Computed values

HfZr [P-6m2], (11-20) surface, 8.0 Å film by GGA-PBE (remark: doubtful) -> N(E) within ~0.2 eV of EF 0.946 states/eV per atom
ordered FeSe0.5Te0.5 [P4mm], two-dimensional structure, thickness of 4 layers by rev-vdW-DF2 -> N(E) within ~0.2 eV of EF 0.744 states/eV per atom, degree of spin polarisation around EF -0.17 %, maximum site-projected spin moment 1.777 μ_B